formula	case	theory	remark	mean energy of the minority-spin Mn d level in the conduction band (above the valence band edge) [eV]	bottom of the minority-spin Mn d level in the conduction band (above the valence band edge) [eV]	top of the minority-spin Mn d level in the conduction band (above the valence band edge) [eV]	filling of the minority-spin Mn d level in the conduction band [%]	share on Mn of the minority-spin Mn d level in the conduction band [%]
Mn-doped Si (Fd-3m, 3.9×10²⁰ cm⁻³, 0.781 at.% substitutional Mn)	periodic array of neutral dopants, at the undoped r2SCAN lattice, no spin-orbit coupling	LAK on r2SCAN geometries	not checked against measurements; the valence band edge is ill-defined	1.86	1.22	2.26	0.0	43